Calculated properties

| Compound | Case | Theory | Remark | z − z(top heavy atom of the adsorbate-free surface) [Å] |
|---|---|---|---|---|
| bare (110) face of RuAl | W atom (in Cl3OW; bonded to O and 3 Cl, and to 2 Ru and Al of the surface) of reacted WOCl4 (split into Cl3OW (on Al and Ru) and Cl (on Al and Ru)), coverage 1.00 per nm² | r2SCAN+rVV10 | other products may be lower | 2.1 |
| α-cristobalite SiO2(101) with 4.9 single silanols per nm² | Hf atom (in CHCl2HfO2; bonded to 2 O and 2 Cl, and to 2 O of the surface) of the adsorbed product of the step O-HfCl3* + HCOOH → O-HfCl2(O2CH)* + HCl (earlier: HfCl4 binds at O-H and loses Cl as HCl), coverage 0.61 per nm² | r2SCAN+rVV10 | the product may have lower forms | 1.3 |
| Ru(0001) slab with H adatoms in threefold fcc sites at full monolayer coverage | F atom (bonded to Ru of the surface; F-surface Ru 2.10 Å) of reacted ClF3 (split into ClF2 (on Ru) and F (on Ru)), coverage 0.99 per nm² | r2SCAN+rVV10 | other products may be lower | 2.1 |
| beta-Si3N4 (0001) (clean surface) | N atom (in C9H24HfN3; bonded to 2 C and Hf, and to Si of the surface; N-C 1.50 to 1.51 Å, N-Hf 2.21 Å, N-surface Si 1.96 Å) of the adsorbed product of the step Hf(NEtMe)4 → Hf(NEtMe)3* + NEtMe*, coverage 0.67 per nm² | r2SCAN+rVV10 | the surface is metastable, as it has a lower form; the product may have lower forms | 1.6 |
| clean Si(100)-p(2×2) with buckled dimers | N atom (bonded to 2 C and Sn; N-C 1.45 Å, N-Sn 2.04 Å) of intact adsorbed Sn(NMe2)4, coverage 0.85 per nm² | r2SCAN+rVV10 | at best metastable, as a reacted form is lower | 4.6 |